Computed values

## osmium diboride (OsB$_{2}$) (R$\bar{3}$m)
DFT-r2SCAN results
net magnetization: 0.0 μB/atom

## BiZnO$_{3}$ (R3)
DFT-r2SCAN results
heat of formation: -1.3 eV atom⁻¹

## Rb$_{3}$H$_{2}$(OH) (Cmc2$_{1}$)
DFT-HSE06 results
calculated energy gap: 4.5 eV

## Hf$_{2}$TaN$_{4}$ (I4/mmm)
r2SCAN, for the best-conducting or the mean polarisation results
lowest plasmon energy (best-conducting or mean polarization): 1.68 eV

## IrHg$_{4}$ (Im$\bar{3}$m)
DFT-r2SCAN results
crystallographic density D$_{x}$: 13.40 g/cm^3
E$_{coh}$: 1.76 eV atom⁻¹
DOS(E$_{F}$): 0.38 per eV per atom

## GeSi (P63mc)
DFT-r2SCAN results
heat of formation: 0.0 eV atom⁻¹

## chromium silicon telluride (CrSiTe$_{3}$) (P$\bar{3}$1m)
r2SCAN+rVV10 results
crystallographic density D$_{x}$: 5.43 g/cm^3
E$_{coh}$: 3.54 eV atom⁻¹
lab value: CrSiTe3 (hexagonal, R-3): density 5.621 g/cm³ (calculated from X-ray cell)

## B1 yttrium monosulfide
linear response in PBEsol results
dimensionless e-ph coupling constant: 0.59

## Na$_{4}$In$_{2}$H (Cmmm)
DFT-r2SCAN results
crystallographic density D$_{x}$: 3.20 g/cm^3
decomposition energy (negative if stable): 45 meV/atom
E$_{coh}$: 1.82 eV atom⁻¹
DOS(E$_{F}$): 0.34 per eV per atom

## Na3Tl5Sb (P63/mcm)
DFT-r2SCAN results
net magnetization: 0.0 μB/atom

## LiRu2Si (Fm-3m)
DFT-r2SCAN results
atomic volume: 12 Å^3/atom

## SrCuSeF (P4/nmm)
r2SCAN+rVV10 results
pressure derivative of the average refractive index (dn/dP): 2.09 10⁻³ per GPa
highest photoelastic stress coefficient: 20.3 per TPa
maximum acousto-optical figure of merit n⁶p²/(ρv³) for longitudinal sound waves: 4.34 10⁻¹⁵ s³/kg
Brillouin figure (n⁷p²/ρv)_max: 256.6 10⁻⁹ m² s/kg

## SrHgO$_{2}$ (R$\bar{3}$m)
DFT-r2SCAN results
maximum zone-center phonon frequency without the nonanalytic correction: 656 cm^-1
position of the strongest Raman peak between 120 and 400 cm⁻¹: 232 cm^-1
differential Raman cross-section per unit volume of the most intense peak between 120 and 400 cm⁻¹: 255.9 10⁻⁹ per cm and steradian
total Raman scattering efficiency in the 120–400 cm⁻¹ range (excluding LO modes): 255.9 10⁻⁹ per cm and steradian
contribution of the strongest Raman mode between 120 and 400 cm⁻¹ to the total peak area above 50 cm⁻¹ (without longitudinal optical modes): 34 %

## BaAuIn$_{3}$ (I4mm)
r2SCAN+rVV10 results
heat of formation: -0.6 eV atom⁻¹

## RbAu (P42/mmc)
DFT-r2SCAN results
remark: the magnetic order is undecided
net magnetization: 0.1 μB/atom

## Cs2Te (Pnma)
the Wannier-Mott model (on r2SCAN's masses and permittivity) results
a$_{exc}$ (Wannier-Mott): 9.1 Å
Wannier-Mott exciton binding energy: 0.186 eV

## BaY2Si3O10 (P4/mmm)
DFT-r2SCAN results
clamped-ion dielectric permittivity ε(∞): 3.75
min ω$_{opt}$(Γ): 68 cm^-1
wavenumber of the highest vibrational mode at the Brillouin zone center with TO–LO splitting: 1044 cm^-1
average polar-mode frequency ⟨ω⟩: 119 cm^-1

## ScAlN2 (P3m1), start: r²SCAN
GW (G0W0 from r2SCAN) results
calculated energy gap: 4.5 eV

## Hg$_{2}$SbBr (Pmma)
r2SCAN+D4 results
heat of formation: -0.2 eV atom⁻¹

## Ti$_{6}$AuZn (Fm$\bar{3}$m)
a learned potential, quasi-harmonic to first order, on a structure that the potential relaxed and DFT didn't results
MLIP-predicted c-axis CTE at 300 K: 9.3 ppm/°C

## ordered Na$_{0.5}$Li$_{0.5}$CaCl$_{3}$ (R3)
DFT-r2SCAN results
heat of formation: -2.5 eV atom⁻¹

## cesium tungstate (Cs$_{2}$WO$_{4}$) (I$\bar{4}$2d)
DFT-r2SCAN results
heat of formation: -2.3 eV atom⁻¹

## NaCd(NO$_{2}$)$_{3}$ (R3)
DFT-r2SCAN results
crystallographic density D$_{x}$: 3.05 g/cm^3
decomposition energy (negative if stable): 152 meV/atom
E$_{coh}$: 3.68 eV atom⁻¹

## Sc$_{3}$Ir$_{3}$SiP$_{2}$ (P$\bar{6}$2m)
DFT-r2SCAN results
heat of formation: -1.4 eV atom⁻¹

## ordered Ba$_{0.25}$Ca$_{0.75}$Te (P6$_{3}$/mmc)
DFT-HSE06 results
calculated E$_{g}$^dir: 3.06 eV

## ZnHfF6 (R-3)
r2SCAN, of the electrons alone, at long wavelengths results
optical index n: 1.482
optical birefringence: 0.008

## CsGeIBr$_{2}$ (P2$_{1}$2$_{1}$2$_{1}$)
r2SCAN+rVV10 results
heat of formation: -1.1 eV atom⁻¹

## LaBiNb$_{2}$O$_{8}$ (C2)
DFT-HSE06 results
calculated E$_{g}$^dir: 4.77 eV

## Au2(SO4)3 (I41/a)
r2SCAN+rVV10 results
crystallographic density D$_{x}$: 3.17 g/cm^3
E$_{coh}$: 3.90 eV atom⁻¹

## ordered InTeI$_{0.5}$Cl$_{0.5}$ (Pm)
r2SCAN+rVV10 results
atomic volume: 36 Å^3/atom

## lithium tetrafluoroborate (LiBF$_{4}$) (Cmcm)
DFT-r2SCAN results
remark: without LO-TO splitting
highest phonon wavenumber at q = 0 (without LO–TO splitting): 1111 cm^-1

## Li$_{2}$CoGaO$_{4}$ (P6$_{3}$mc)
r2SCAN+U results
calculated E$_{g}$^dir: 2.72 eV